Simulation summary

clean Si(100) surface with the p(2×2) buckled-dimer reconstruction, one impact of a neutral 25 eV Br atom, incident perpendicular to a 0 K slab, targeted 0.1 Å from the uppermost Si atom, undeflected path passing 0.10 Å from a top Si atom and 1.82 Å from one 1.4 Å below the top by r2SCAN+rVV10 on r2SCAN geometries (remark: not checked against measurements; not converged with the k-mesh; one trajectory, not a mean) => permanent energy change from the Br impact (relaxed slab with the Br and any ejected species at rest, vs. untouched slab and free projectile) 2.06 eV